r2SCAN with spin–orbit coupling predicts that Cu4HfTe4 (I-42m) (remark: The undoped crystal's own electrons and holes change the coefficient by 10 μV/K or more up to 10¹⁸ per cm³ at 900 K, and the second set's often at heavier doping and lower temperature too. Those values hang on the gap, and on giving electrons and holes the same relaxation time. r2SCAN usually makes a gap too narrow. HSE06 gives these bands a gap of 1.88 eV) has an intrinsic carrier density at 900 K of 7.4e+16 per cm³. r2SCAN with spin–orbit coupling predicts that CuAl2AsSe2 (I-4m2) (remark: The undoped crystal's own electrons and holes change the coefficient by 10 μV/K or more up to 10¹⁸ per cm³ at 900 K, and the second set's often at heavier doping and lower temperature too. Those values hang on the gap, and on giving electrons and holes the same relaxation time. r2SCAN usually makes a gap too narrow. HSE06 gives these bands a gap of 1.77 eV) has an intrinsic carrier density at 600 K of 8.1e+14 per cm³ and an intrinsic carrier density at 900 K of 7.4e+16 per cm³. r2SCAN with spin–orbit coupling predicts that AgHg2BSe4 (I-4) (remark: The undoped crystal's own electrons and holes change the coefficient by 10 μV/K or more up to 10¹⁸ per cm³ at 300 K, up to 10¹⁹ at 600 K and up to 10²⁰ at 900 K, and the second set's often at heavier doping and lower temperature too. Those values, of which some even have their sign reversed, hang on the gap, and on giving electrons and holes the same relaxation time. r2SCAN usually makes a gap too narrow. HSE06 gives these bands a gap of 0.59 eV) has an intrinsic carrier density at 300 K of 2.2e+17 per cm³, an intrinsic carrier density at 600 K of 2.2e+18 per cm³ and an intrinsic carrier density at 900 K of 7.8e+18 per cm³. HSE06 with spin–orbit coupling predicts that Ba2MgBi2 (Cmc21) has an intrinsic carrier density at 300 K of 2.8e+14 per cm³, an intrinsic carrier density at 600 K of 1.3e+17 per cm³ and an intrinsic carrier density at 900 K of 1.6e+18 per cm³. HSE06 with spin–orbit coupling gives perovskite SrBiO3 an intrinsic carrier density at 600 K of 3.1e+15 per cm³ and an intrinsic carrier density at 900 K of 1.8e+17 per cm³. r2SCAN with spin–orbit coupling predicts that In7RhGeO8 (F-43m) (remark: The undoped crystal's own electrons and holes change the coefficient by 10 μV/K or more up to 10¹⁹ per cm³ at 900 K, and the second set's often at heavier doping and lower temperature too. Those values hang on the gap, and on giving electrons and holes the same relaxation time. r2SCAN usually makes a gap too narrow. HSE06 gives these bands a gap of 1.66 eV; The holes are so heavy that they may hop rather than move in bands, which the calculation assumes) has an intrinsic carrier density at 900 K of 2.3e+17 per cm³. HSE06 with spin–orbit coupling predicts that ordered Sc2Se0.5S2.5 (C2/m) has an intrinsic carrier density at 600 K of 8.2e+15 per cm³ and an intrinsic carrier density at 900 K of 3.5e+17 per cm³. HSE06 with spin–orbit coupling gives BaAl2As2 (P21/c) an intrinsic carrier density at 900 K of 1.6e+16 per cm³. r2SCAN with spin–orbit coupling predicts that BaAg2SnTeS3 (P1) (remark: The undoped crystal's own electrons and holes change the coefficient by 10 μV/K or more up to 10¹⁸ per cm³ at 900 K, and the second set's often at heavier doping and lower temperature too. Those values hang on the gap, and on giving electrons and holes the same relaxation time. r2SCAN usually makes a gap too narrow. HSE06 gives these bands a gap of 1.31 eV) has an intrinsic carrier density at 600 K of 8.8e+15 per cm³ and an intrinsic carrier density at 900 K of 3.4e+17 per cm³. r2SCAN with spin–orbit coupling predicts that BiIn2Te4 (P4/nnc) (remark: The undoped crystal's own electrons and holes change the coefficient by 10 μV/K or more up to 10¹⁸ per cm³ at 900 K, and the second set's often at heavier doping and lower temperature too. Those values hang on the gap, and on giving electrons and holes the same relaxation time. r2SCAN usually makes a gap too narrow. HSE06 gives these bands a gap of 1.17 eV) has an intrinsic carrier density at 600 K of 3e+16 per cm³ and an intrinsic carrier density at 900 K of 1.2e+18 per cm³. r2SCAN with spin–orbit coupling gives PtSi3P2 (P1) (remark: The undoped crystal's own electrons and holes change the coefficient by 10 μV/K or more up to 10¹⁹ per cm³ at 900 K, and the second set's often at heavier doping and lower temperature too. Those values hang on the gap, and on giving electrons and holes the same relaxation time. r2SCAN usually makes a gap too narrow. HSE06 gives these bands a gap of 1.00 eV) an intrinsic carrier density at 600 K of 3.8e+16 per cm³ and an intrinsic carrier density at 900 K of 8.7e+17 per cm³. r2SCAN with spin–orbit coupling gives K2PtC2 (P-3m1) (remark: The undoped crystal's own electrons and holes change the coefficient by 10 μV/K or more up to 10¹⁸ per cm³ at 600 K and up to 10¹⁹ at 900 K, and the second set's often at heavier doping and lower temperature too. Those values hang on the gap, and on giving electrons and holes the same relaxation time. r2SCAN usually makes a gap too narrow. HSE06 gives these bands a gap of 1.32 eV) an intrinsic carrier density at 600 K of 9.8e+16 per cm³ and an intrinsic carrier density at 900 K of 2.1e+18 per cm³. r2SCAN with spin–orbit coupling gives Sb2S3 (P21/m) (remark: The undoped crystal's own electrons and holes change the coefficient by 10 μV/K or more up to 10¹⁸ per cm³ at 900 K, and the second set's often at heavier doping and lower temperature too. Those values hang on the gap, and on giving electrons and holes the same relaxation time. r2SCAN usually makes a gap too narrow. HSE06 gives these bands a gap of 1.41 eV) an intrinsic carrier density at 600 K of 2.9e+15 per cm³ and an intrinsic carrier density at 900 K of 2.2e+17 per cm³. HSE06 with spin–orbit coupling gives Bi2SeS2 (Immm) an intrinsic carrier density at 300 K of 2.4e+15 per cm³, an intrinsic carrier density at 600 K of 5.1e+17 per cm³ and an intrinsic carrier density at 900 K of 4.8e+18 per cm³. HSE06 with spin–orbit coupling predicts that BaZn2Sb2 (Pnma) has an intrinsic carrier density at 300 K of 3.1e+18 per cm³, an intrinsic carrier density at 600 K of 1.2e+19 per cm³ and an intrinsic carrier density at 900 K of 2.6e+19 per cm³. r2SCAN with spin–orbit coupling gives WSe2 (tungsten diselenide) (P63mc) (remark: The undoped crystal's own electrons and holes change the coefficient by 10 μV/K or more up to 10¹⁸ per cm³ at 900 K, and the second set's often at heavier doping and lower temperature too. Those values hang on the gap, and on giving electrons and holes the same relaxation time. r2SCAN usually makes a gap too narrow. HSE06 gives these bands a gap of 1.46 eV) an intrinsic carrier density at 600 K of 2.4e+15 per cm³ and an intrinsic carrier density at 900 K of 1.8e+17 per cm³. r2SCAN with spin–orbit coupling predicts that Bi3O5 (P-1) (remark: The undoped crystal's own electrons and holes change the coefficient by 10 μV/K or more up to 10¹⁸ per cm³ at 900 K, and the second set's often at heavier doping and lower temperature too. Those values hang on the gap, and on giving electrons and holes the same relaxation time. r2SCAN usually makes a gap too narrow. HSE06 gives these bands a gap of 2.10 eV) has an intrinsic carrier density at 900 K of 8.1e+16 per cm³. HSE06 with spin–orbit coupling gives SrAu2SnSe4 (I222) an intrinsic carrier density at 600 K of 1.3e+14 per cm³ and an intrinsic carrier density at 900 K of 2e+16 per cm³. HSE06 with spin–orbit coupling predicts that chalcopyrite CdSiSb2 has an intrinsic carrier density at 600 K of 1.8e+15 per cm³ and an intrinsic carrier density at 900 K of 9.4e+16 per cm³. HSE06 with spin–orbit coupling predicts that ordered AgTe0.5S0.5 (Cmc21) has an intrinsic carrier density at 300 K of 3e+19 per cm³, an intrinsic carrier density at 600 K of 4.9e+19 per cm³ and an intrinsic carrier density at 900 K of 7.6e+19 per cm³. r2SCAN with spin–orbit coupling gives CaCdGe (P-62m) (remark: The undoped crystal's own electrons and holes change the coefficient by 10 μV/K or more up to 10²⁰ per cm³ at 300 K, up to 10²⁰ at 600 K and up to 10²⁰ at 900 K, and the second set's often at heavier doping and lower temperature too. Those values, of which some even have their sign reversed, hang on the overlap, and on giving electrons and holes the same relaxation time. r2SCAN can close a real gap. HSE06 gives these bands no gap) an intrinsic carrier density at 300 K of 6.4e+19 per cm³, an intrinsic carrier density at 600 K of 9.7e+19 per cm³ and an intrinsic carrier density at 900 K of 1.5e+20 per cm³. r2SCAN with spin–orbit coupling gives rock-salt erbium antimonide (remark: The undoped crystal's own electrons and holes change the coefficient by 10 μV/K or more up to 10²¹ per cm³ at 300 K, up to 10²¹ at 600 K and up to 10²¹ at 900 K, and the second set's often at heavier doping and lower temperature too. Those values, of which some even have their sign reversed, hang on the overlap, and on giving electrons and holes the same relaxation time. r2SCAN can close a real gap. In the DFT code and without spin-orbit coupling, HSE06 gives these bands no gap) an intrinsic carrier density at 300 K of 5e+20 per cm³, an intrinsic carrier density at 600 K of 5.2e+20 per cm³ and an intrinsic carrier density at 900 K of 5.4e+20 per cm³. HSE06 predicts that NaCl-type dysprosium arsenide has an intrinsic carrier density at 300 K of 2.7e+20 per cm³, an intrinsic carrier density at 600 K of 2.8e+20 per cm³ and an intrinsic carrier density at 900 K of 3.1e+20 per cm³. r2SCAN with spin–orbit coupling gives ZnGa4As4S (R3m) (remark: The undoped crystal's own electrons and holes change the coefficient by 10 μV/K or more up to 10¹⁸ per cm³ at 900 K, and the second set's often at heavier doping and lower temperature too. Those values hang on the gap, and on giving electrons and holes the same relaxation time. r2SCAN usually makes a gap too narrow. HSE06 gives these bands a gap of 1.32 eV) an intrinsic carrier density at 600 K of 8.1e+14 per cm³ and an intrinsic carrier density at 900 K of 3.9e+16 per cm³. r2SCAN with spin–orbit coupling predicts that diamond cubic tin (remark: The undoped crystal's own electrons and holes change the coefficient by 10 μV/K or more up to 10¹⁹ per cm³ at 300 K, up to 10²⁰ at 600 K and up to 10²⁰ at 900 K, and the second set's often at heavier doping and lower temperature too. Those values, of which some even have their sign reversed, hang on the overlap, and on giving electrons and holes the same relaxation time. r2SCAN can close a real gap. HSE06 gives these bands no gap) has an intrinsic carrier density at 300 K of 2.6e+19 per cm³, an intrinsic carrier density at 600 K of 3.9e+19 per cm³ and an intrinsic carrier density at 900 K of 5.9e+19 per cm³. r2SCAN with spin–orbit coupling gives Al5C3N (P63/mmc) an intrinsic carrier density at 900 K of 2e+15 per cm³. HSE06 with spin–orbit coupling gives IrSF (P3m1) an intrinsic carrier density at 900 K of 2e+15 per cm³. r2SCAN with spin–orbit coupling gives Cs2Pt3Se4 (Fmmm) an intrinsic carrier density at 900 K of 4.6e+16 per cm³. r2SCAN with spin–orbit coupling gives CsCl-type LiAg (Pm-3m) (remark: The undoped crystal's own electrons and holes change the coefficient by 10 μV/K or more up to 10²⁰ per cm³ at 300 K, up to 10²¹ at 600 K and up to 10²¹ at 900 K, and the second set's often at heavier doping and lower temperature too. Those values, of which some even have their sign reversed, hang on the overlap, and on giving electrons and holes the same relaxation time. r2SCAN can close a real gap. HSE06 gives these bands no gap) an intrinsic carrier density at 300 K of 7.2e+21 per cm³, an intrinsic carrier density at 600 K of 7.2e+21 per cm³ and an intrinsic carrier density at 900 K of 7.3e+21 per cm³. r2SCAN with spin–orbit coupling gives Ge3Se2S (C2/m) (remark: The undoped crystal's own electrons and holes change the coefficient by 10 μV/K or more up to 10¹⁸ per cm³ at 300 K, up to 10¹⁹ at 600 K and up to 10¹⁹ at 900 K, and the second set's often at heavier doping and lower temperature too. Those values hang on the gap, and on giving electrons and holes the same relaxation time. r2SCAN can close a real gap. HSE06 gives these bands a gap of 0.15 eV) an intrinsic carrier density at 300 K of 9.8e+17 per cm³, an intrinsic carrier density at 600 K of 5.3e+18 per cm³ and an intrinsic carrier density at 900 K of 1.6e+19 per cm³. r2SCAN with spin–orbit coupling predicts that monoclinic barium bismuthate (C2/m) (remark: The undoped crystal's own electrons and holes change the coefficient by 10 μV/K or more up to 10¹⁸ per cm³ at 300 K, up to 10²⁰ at 600 K and up to 10²⁰ at 900 K, and the second set's often at heavier doping and lower temperature too. Those values, of which some even have their sign reversed, hang on the gap, and on giving electrons and holes the same relaxation time. r2SCAN usually makes a gap too narrow. HSE06 gives these bands a gap of 0.59 eV) has an intrinsic carrier density at 300 K of 3.4e+17 per cm³, an intrinsic carrier density at 600 K of 8.5e+18 per cm³ and an intrinsic carrier density at 900 K of 3.2e+19 per cm³. r2SCAN with spin–orbit coupling predicts that ordered Ba0.5Sr1.5Sn (Pmc21) (remark: The undoped crystal's own electrons and holes change the coefficient by 10 μV/K or more up to 10¹⁹ per cm³ at 600 K and up to 10²⁰ at 900 K, and the second set's often at heavier doping and lower temperature too. Those values, of which some even have their sign reversed, hang on the gap, and on giving electrons and holes the same relaxation time. r2SCAN usually makes a gap too narrow. HSE06 gives these bands a gap of 0.55 eV) has an intrinsic carrier density at 300 K of 2.1e+15 per cm³, an intrinsic carrier density at 600 K of 5.5e+17 per cm³ and an intrinsic carrier density at 900 K of 5.9e+18 per cm³.